Computed values

orthorhombic TiSi2 (space group Cmcm), C49 phase (a < c < b setting), shear on the (010) plane in the [001] direction, remaining stress components relaxed to zero | r²SCAN | strain along the plane normal under 18.5% shear: 3.3 % | strain along the plane normal under 19.2% shear: 3.6 % | strain along the plane normal under 20.1% shear: 4.0 % | strain along the plane normal under 21% shear: 4.5 %
cubic Ru (space group Fm-3m), under (111)[11-2] shear, all other stress components relaxed | r²SCAN | strain along the plane normal under 1.4% shear: 0.0 % | strain along the plane normal under 3.5% shear: 0.1 % | strain along the plane normal under 7% shear: 0.2 %
tetragonal NbAl3 (space group I4/mmm), D0₂₂ lattice under equibiaxial tension in (001), out-of-plane stress relaxed | r²SCAN | out-of-plane strain at 12% biaxial strain: -5.2 % | out-of-plane strain at 14% biaxial strain: -7.0 % | out-of-plane strain at 16% biaxial strain: -10.0 %
InP (space group F-43m), periodically ordered alloy containing 1 C_P per 8 P lattice sites, charge-neutral In8P7C cell with F-43m symmetry, sheared on the (111) plane in the [11-2] direction, remaining stresses relaxed to zero | r²SCAN | strain along the plane normal under 1.4% shear: 0.0 % | strain along the plane normal under 3.5% shear: 0.0 % | strain along the plane normal under 7% shear: -0.1 % | strain along the plane normal under 10.5% shear: -0.2 % | strain along the plane normal under 14% shear: -0.3 % | strain along the plane normal under 17.5% shear: -0.5 %